Simulation summary

1. orthorhombic FeCoNi2B2 in Fmm2: DFT-r2SCAN ΔEf -0.22 eV atom⁻¹
2. triclinic Mg3Fe9O16 in P1: r²SCAN+U max. atomic moment 3.96 μ_B, spontaneous magnetization 0.55 T, energetic preference for ferromagnetism over the lowest-lying alternative ordering -177 meV per magnetic atom
3. orthorhombic BaMg3O4 in Pmmn: DFT-r2SCAN ΔEf -2.86 eV atom⁻¹
4. Nb3Mn5Al2 in I4/m: DFT-r2SCAN V/N 15.2 A^3/atom